Calculated properties

formula; case; functional; remark; ¹⁷⁵Lu isotropic hyperfine coupling constant A_iso [MHz]; anisotropic ¹⁷⁵Lu hyperfine constant b (A∥ = a + 2b) [MHz]
baddeleyite-type HfO2; F–Lu defect pair (F(O)–Lu(Hf)), charge -1, spin 1/2, on the O site with 3 Hf at a mean 2.08 Å, about C1 symmetry, nucleus: Lu with 6 O at 2.14 to 2.32 Å and 1 F at 2.23 Å, part of the defect, 4.22 Å from the atom with the most spin; PBEsol on HSE06 geometries; the isotropic part lacks core polarization; 0.09; 0.27